First-principles data

Compound & Symmetry & System & Functional & Result & observed \\
\hline
KReO4 & I41/a & - & r2SCAN & density 4.74 g/cm³; energy above competing phases -210 meV/atom; cohesive energy 5.30 eV/atom & density 4.68 g/cm³ (tetragonal) \\
Ac2PtHg4In4 & P4/mmm & - & r2SCAN & formation energy -0.53 eV/atom & - \\
lithium nickel oxide & C2/m, no. 12 & - & a learned potential, at 300 K with vibrations, on a structure that the potential relaxed and DFT didn't & volume at 300 K with vibrations by a learned potential 8.42 Å³ per atom & - \\
Cs$_3$BAs$_2$ & C2/c, no. 15 & - & r2SCAN+rVV10 & change of the mean refractive index with pressure 45.19 10⁻³ per GPa; largest stress-optic coefficient 36.54 per TPa; largest acousto-optic figure of merit for longitudinal sound 91.05 10⁻¹⁵ s³/kg; largest Brillouin figure n⁷p²/ρv 1027 10⁻⁹ m² s/kg & - \\
Na3H(OH)2 & Cm & - & r2SCAN & magnetic moment 0.00 μB/atom & - \\
NaAuTe & Pnma, no. 62 & - & r2SCAN+rVV10 & formation energy -0.56 eV/atom & - \\
LiNi2Si & Fm-3m & - & PBEsol & rise of the phonon-limited resistivity with temperature at 300 K 0.38 % per K & - \\
KAgCd$_4$As$_2$ & R$\bar{3}$m, no. 166 & - & PBE & volume 27.3 Å³/atom & - \\
BaSrCu$_4$As$_4$ & P4mm, no. 99 & - & r2SCAN, from the optical spectrum & plasma energy of the free electrons 4.43 eV & - \\
Rb$_3$Cl$_2$ & R$\bar{3}$m, no. 166 & wavelength: 532, thickness: 10 & r2SCAN & least plasma energy over polarisations 0.03 eV; ratio of the second-greatest to the greatest of the three principal plasma energies 1; width of the clear window above the lowest plasmon 5.30 eV; reflectance at 532 nm 28 %; plasmonic quality −ε1/ε2 at 532 nm 0.00; lightness L* 52 & - \\
calcium diazenide & I4/mmm, no. 139 & - & r2SCAN+rVV10, from the Fermi surface & mean plasma frequency 1.27 eV & - \\
LaMgAsI$_2$ & P2/m, no. 10 & - & r2SCAN+rVV10 & formation energy -1.39 eV/atom & - \\